Simulation summary

r²SCAN run on TiNb2B [Pmmn] finished: magnetic moment per atom = 0.00 μ_B/atom
HSE06 run on KBiO2 [C2/c] finished: theoretical minimum direct band gap = 2.62 eV
anisotropic Eliashberg theory in r2SCAN run on Zr4Al2C5 [P-3m1] finished: anisotropic Eliashberg Tc (r2SCAN) = 19.0 K
rev-vdW-DF2 run on Bi2PTe3IBr2 [Cm] finished: volume = 34.1 A^3/atom
r²SCAN run on 3R-BN, (11-26) surface plane finished: γ_surf = 3.04 J m⁻²
r2SCAN with the gap of HSE06, with independent particles run on Ca2TeBrCl [R3m], gap: HSE06, wavelength: 190, period: 100, width: 30, height: 150 finished: refractive index n of the film at 190 nm = 2.41, film extinction coefficient at 190 nm = 1.05
r2SCAN+rVV10 run on Te7S [P3221], (10-10) surface finished: γ_surf = 0.20 J m⁻²
HSE06 run on OsPtP4 [P2_1] finished: theoretical minimum direct band gap = 1.70 eV
r2SCAN+rVV10 run on NaCaSnTaN4 [R3m] finished: volume = 12.5 A^3/atom
HSE06 run on Cd2ZnO3 [Imm2] (remark: or more) finished: minimum same-k energy spacing from the lowest conduction band to the next near the conduction band minimum in HSE06 = 3 eV, minimum vertical separation between the two lowest conduction bands near the CBM (HSE06, up to 5 eV) = 5.00 eV
MPB, on r2SCAN with the gap of HSE06 run on BaLaNb2O3N3 [R3] finished: smallest centre-to-centre separation of a waveguide pair at λ = 633 nm = 391 nm
r²SCAN run on GaRuO4 [P21/c] finished: magnetic moment per atom = 0.00 μ_B/atom
r²SCAN run on Na2Ca2N [R-3m] finished: ρ(300 K) for 8 nm × 8 nm wire (r2SCAN, SOC-corrected where applicable) = 14.9 μΩ-cm, r2SCAN Drude scattering time τ of electrons at 300 K, including any SOC correction = 45.9 fs, r2SCAN Ziman electron-phonon resistivity at 77 K, SOC-corrected where applicable = 1.06 μΩ-cm, unscreened free-carrier plasma energy (r2SCAN meta-GGA, any SOC correction included) = 4.05 eV, (1/ρ)(dρ/dT) of the phonon-limited resistivity at 300 K in r2SCAN with any SOC correction = 0.368 % per K, resistivity anisotropy ρ_max/ρ_min = 353.86
HSE06 run on rhombohedral LaAlO3 finished: magnetic moment per atom = 0.00 μ_B/atom
r2SCAN+U run on Sr2CaMn6O9 [Immm] finished: largest local moment = 3.98 Bohr magnetons, magnetisation μ0M = 0.00 T, energy by which FM order is favored over the best competing order = -116 meV per magnetic atom
TASK run on 2H-WSeS finished: theoretical TASK lowest direct band gap minus fundamental band gap = 0.53 eV